Simulation summary

ωB97M-V//ωB97X-D3(BJ) gives the product complex for the gas-phase abstraction reaction TaBr₅ + SiH₃ → TaBr₄ + SiH₃Br (spin multiplicity 2) (remark: not checked against measurements; strong spin-orbit coupling is left out) an enthalpy minus the summed enthalpies of the isolated reactants, all at 298 K of -155.2 kJ mol⁻¹. PW6B95-D3(BJ)//ωB97X-D3(BJ) gives an oxidative-addition intermediate for Pt(CH₃)₂(g) + SiH₂Cl₂(g) → Pt(SiH₂Cl)(CH₃)₂Cl(g) (singlet state, old and new bonds both present) (remark: not checked against measurements) an enthalpy minus the summed enthalpies of the isolated reactants, all at 298 K of -100.7 kJ mol⁻¹. ωB97M-V//ωB97X-D3(BJ) predicts that the prereaction complex for the ligand exchange ZrCl₄(g) + SiH₃N(CH₃)₂(g) → Zr(N(CH₃)₂)Cl₃(g) + SiH₃Cl(g) (singlet state) (remark: not checked against measurements) has an enthalpy minus the summed enthalpies of the isolated reactants, all at 298 K of -77.1 kJ mol⁻¹. PBE0-D3(BJ)//ωB97X-D3(BJ) gives the product-side complex in the gas-phase protolytic ligand exchange NbF₅ + HI → NbF₄I + HF (singlet state) (remark: not checked against measurements) an enthalpy minus the summed enthalpies of the isolated reactants, all at 298 K of 12.2 kJ mol⁻¹. r²SCAN-D4//ωB97X-D3(BJ) predicts that a gas-phase ligand-exchange intermediate (reactants NiCl₂ + AlH₃, products NiHCl + AlH₂Cl) (triplet state, old and new bonds both present) (remark: not checked against measurements) has an enthalpy minus the summed enthalpies of the isolated reactants, all at 298 K of -192.5 kJ mol⁻¹. PW6B95-D3(BJ)//ωB97X-D3(BJ) gives the pre-reactive complex for gas-phase ligand exchange between MoOF₄ and SiH(CH₃)₃ to form MoH(O)F₃ and SiF(CH₃)₃ (singlet state) (remark: not checked against measurements) an enthalpy minus the summed enthalpies of the isolated reactants, all at 298 K of -33.7 kJ mol⁻¹. PW6B95-D3(BJ)//ωB97X-D3(BJ) gives the exit-channel complex of the gas-phase MoOCl₄ + AlI₃ → MoOCl₃I + AlClI₂ ligand exchange (singlet state) (remark: not checked against measurements) an enthalpy minus the summed enthalpies of the isolated reactants, all at 298 K of -110.0 kJ mol⁻¹. PW6B95-D3(BJ)//ωB97X-D3(BJ) gives the complex of Hf(CH₃O)₃(SiH₃) with SiH₃OCH₃ resulting from gas-phase silyl group transfer between Hf(CH₃O)₄ and Si₂H₆ (singlet state) (remark: not checked against measurements) an enthalpy minus the summed enthalpies of the isolated reactants, all at 298 K of 5.9 kJ mol⁻¹.